First-principles data

1. amorphous SiO2 with 4.1 OH per nm², reaction [C2H5O]* + MoCl5 → Cl* + [C2H5O]MoCl4 at a full inhibitor layer of ethanol (bound by EtOH + OH* → C2H5O* + H2O; 3.4 per nm²), less one molecule per cell,, 1.45 nm² cell: rev-vdW-DF2//r2SCAN+rVV10 (remark: not checked against measurements; one patch of a glass that a learned potential made; the slab has a lower form) apparent activation energy relative to the separated reactants 0.42 eV, transition-state energy relative to the adsorbed state 1.36 eV, final-state energy with products adsorbed, relative to reactants at infinite separation -0.47 eV, ΔE<sub>rxn</sub> (separated reactants → separated products) -0.02 eV
2. bare W(110), reaction Hf(OiPr)4 → Hf(OiPr)3* + OiPr* (Hf(OiPr)4 = tetraisopropoxohafnium) at a full inhibitor layer of bis(dimethylamino)dimethylsilane (bound by SiMe2(NMe2)2 → SiC4H12N* + C2H6N*; 1.3 per nm²), 1.48 nm² cell: r2SCAN+rVV10 (remark: not checked against measurements; from a constrained structure, not a true saddle; the inhibitors move aside, over an unknown barrier) apparent activation energy relative to the separated reactants 1.24 eV, transition-state energy relative to the adsorbed state 2.21 eV, change in transition-state energy on inhibition, inhibited minus uninhibited, most favourable site on each surface 4.72 eV
3. bare Ru(0001), reaction HfCp2Cl2 → C10H9Cl2Hf* + H* (by C-H scission; HfCp2Cl2 = dichlorobis(cyclopentadienyl)hafnium) at a full inhibitor layer of butanethiol (bound by BuSH → C4H9S* + ½ H2; 5.7 per nm²), less one molecule per cell,, 1.57 nm² cell: rev-vdW-DF2//r2SCAN+rVV10 (remark: not checked against measurements; an unconfirmed saddle) apparent activation energy relative to the separated reactants 1.15 eV, transition-state energy relative to the adsorbed state 1.70 eV, change in transition-state energy on inhibition, inhibited minus uninhibited, most favourable site on each surface 2.76 eV